First-principles data

| formula | symmetry | case | functional | remark | trapping energy E_trap [eV] |
|---|---|---|---|---|---|
| magnesium tin nitride | I-42d | self-trapped hole (STH) | r2SCAN | no self-trapped carrier was found | 0.00 |